- AgAlSTe (Cc): PBEsol (remark: doubtful) average high-frequency dielectric constant 7.763, directionally averaged long-wavelength refractive index 2.786
- ordered AgAlS0.5Te1.5 (C2): PBEsol (remark: doubtful) average high-frequency dielectric constant 8.481, directionally averaged long-wavelength refractive index 2.912
- Sr5N2S2 (C2/m): PBEsol (remark: doubtful) average high-frequency dielectric constant 5.996, directionally averaged long-wavelength refractive index 2.449
- Ca4PoTe3 (Pm-3m): PBEsol average high-frequency dielectric constant 7.121, directionally averaged long-wavelength refractive index 2.668, n_e − n_o 0.000
- ordered Sn0.25Si0.75O2 (Immm): PBEsol average high-frequency dielectric constant 3.732, directionally averaged long-wavelength refractive index 1.932
- La5Lu3Si8O28 (P1): r2SCAN+D3(BJ)-ATM average high-frequency dielectric constant 3.353, directionally averaged long-wavelength refractive index 1.831
- LaYO4 (Cm): EV93 average high-frequency dielectric constant 4.189, directionally averaged long-wavelength refractive index 2.047
- Cs2Rb2AgAuP2 (C2): EV93 average high-frequency dielectric constant 5.909, directionally averaged long-wavelength refractive index 2.431
- Sc3Cu3SeS5 (P31m): PBEsol average high-frequency dielectric constant 11.43, directionally averaged long-wavelength refractive index 3.381
- ordered CdSi0.5Ge0.5P1.5As0.5 (P1): PBEsol (remark: doubtful) average high-frequency dielectric constant 12.76, directionally averaged long-wavelength refractive index 3.571
- SrTaNO2 (I4cm): PBEsol (remark: doubtful) average high-frequency dielectric constant 6.460, directionally averaged long-wavelength refractive index 2.542
- K2NaGaH6 (Fm-3m): SG4 average high-frequency dielectric constant 3.770, directionally averaged long-wavelength refractive index 1.942, n_e − n_o 0.000